| compound | space group | case | method | remark | result |
|---|---|---|---|---|---|
| Al(111)/HfO2(011) (Pbca) interface | - | - | r2SCAN+rVV10 | this method failed a lab check: work of separation | work of separation 1.16 J/m² |
| Ag(001) on top of fluorite-type CaF2(111) | - | - | r2SCAN+rVV10 | this method failed a lab check: a work of adhesion's change between two substrates | work of separation 0.410 J/m²; work of adhesion (at most twice the metal's surface energy) 0.406 J/m²; contact angle 133 degrees |
| MnGa(001)/Ag(100) interface, fit 3 | - | - | r2SCAN+rVV10 | - | work of separation 2.37 J/m²; shortest distance across 2.59 Å |
| Im-3m V(100) on P4/mcc TaTe4(100) | - | - | r2SCAN+rVV10 | - | work of separation 2.41 J/m²; shortest distance across 2.56 Å; contact potential -1.12 eV |
| Li(100)/LaTe(100) interface | - | - | r2SCAN+rVV10 | - | work of separation 0.618 J/m²; shortest distance across 2.71 Å; contact potential 0.271 eV |
| ZrSi2O6 | C2/c | (110) surface | DFT (r2SCAN) | - | ionization energy 7.16 eV |
| interface of InAs with AlAs (substrate: In0.75Al0.25As0.4375P0.5625(001)) | - | - | HSE06 + spin-orbit coupling | - | electron barrier from the first layer into the second 0.791 eV; hole barrier from the first layer into the second 0.557 eV; calculated first layer's gap 0.317 eV; calculated second layer's gap 1.67 eV |
| Bi(0001)/NbPd3(101) interface | - | - | r2SCAN+rVV10 | - | work of separation 2.24 J/m²; shortest distance across 2.81 Å; contact potential -0.689 eV |
| Cmcm CrB(010) on F-43m SiGe(110) | - | - | r2SCAN+rVV10 with HSE06 band edges | this method failed a lab check: a barrier's change between two metals on one substrate | electron barrier 0.675 eV; hole barrier 0.333 eV |
| Sm(0001)/TmTl(110) interface | - | - | r2SCAN+rVV10 | - | work of separation 1.99 J/m²; shortest distance across 3.08 Å; contact potential -0.523 eV |
| Cu(111) on BaWO4(101) (scheelite structure) | - | - | r2SCAN+rVV10 | this method failed a lab check: a work of adhesion's change between two substrates | work of separation 0.490 J/m²; work of adhesion (at most twice the metal's surface energy) 0.486 J/m²; contact angle 138 degrees |
| Ccce AuSn4(010) on P4/nmm LaSF(001) | - | - | r2SCAN+rVV10 | - | shortest distance across 2.48 Å; interface dipole -0.382 eV |
| NbAu2(11-20)/FeP2(101) interface | - | - | r2SCAN+rVV10 with HSE06 band edges | this method failed a lab check: a barrier's change between two metals on one substrate | electron barrier 0.924 eV; hole barrier 0.691 eV |
| interface of SrTiO3 with Sr0.5Ba0.5TiO3 (substrate: NdScO3(001)) | - | - | a dielectric-dependent hybrid + spin-orbit coupling | this method failed a lab check: barrier for electrons | electron barrier from the first layer into the second -0.0870 eV |
| Tb(0001)/RbCaF3(100) interface | - | - | r2SCAN+rVV10 | this method failed a lab check: work of separation | work of separation 0.765 J/m² |
| Co(0001) on top of HfO2(001) (baddeleyite type) | - | - | r2SCAN+rVV10 | - | spacing 1.48 Å |